Calculations on Y$_{2}$AsO in #166 with r2SCAN yield a formation energy from the elements of -2.2 eV per atom. Calculations on the 121Sb Mössbauer spectrum of rock-salt LaSb in Fm-3m with r²SCAN+rVV10 yield a Sb IS vs. InSb of 1.05 mm/s and a signed quadrupole coupling constant (QCC) of Sb of 0.00 mm/s. With r2SCAN, we obtain for DyMn$_{6}$Ge$_{6}$ in #191 a highest spin magnetic moment μ$_{spin}$ in any atom-centred sphere with 4f moments left out of 2.45 Bohr magnetons and a min E(other magnetic orders) − min E(altermagnetic orders) of -171 meV per magnetic atom. Calculations on Cu$_{2}$HgO in #141 with r2SCAN yield a Cu 3d PDOS per atom integrated over occupied states of 9.6, a Cu 3d-band center vs. VBM (occupied states) of -2.11 eV, a Hg 5d PDOS per atom integrated over occupied states of 10, a Hg 5d-band center vs. VBM (occupied states) of -6.35 eV, an O 2p PDOS per atom integrated over occupied states of 5.2 and an O 2p-band center vs. VBM (occupied states) of -5.93 eV. With r2SCAN, we obtain for K2Ag2Au in Immm an orbital-resolved DOS at E$_{F}$ for Ag 4d (eV⁻¹ per Ag atom) of 0.017 and an orbital-resolved DOS at E$_{F}$ for Au 5d (eV⁻¹ per Au atom) of 0.034. Calculations on K$_{2}$Ca$_{2}$Ge$_{2}$O$_{7}$ in #162 with r²SCAN shifted to the HSE06 gap yield a photon energy at which the direct absorption coefficient reaches 1 μm⁻¹ of 5.72 eV, a calculated absorption onset relative to the band gap of 0.09 eV, a photon energy at which the direct absorption coefficient reaches 10 μm⁻¹ of 6.37 eV, an optical absorption coefficient for vertical transitions at a wavelength of 589 nm of 0.00 per μm and an ideal solar cell efficiency for a 0.5 μm thick absorber with direct absorption only of 0.0 %. With r²SCAN+U, we obtain for MnGaF5 in C2/c a Ga–F nearest-neighbor distance of 1.85 Å and a Mn–F nearest-neighbor distance of 2.03 Å. With r2SCAN, we obtain for Hf$_{2}$MoFe$_{3}$ in #166 an unscreened plasma frequency of 2.93 eV, an RMS Fermi velocity of 2.74 ×10⁵ m/s, a ρ$_{0}$ × λ of 16.9 ×10⁻¹⁶ Ω m², a min. plasma freq. of 2.37 eV, a maximum plasma frequency of 3.18 eV and an electrical resistivity times electron mean free path (ρ·λ) for transport along the best axis of 15.1 ×10⁻¹⁶ Ω m².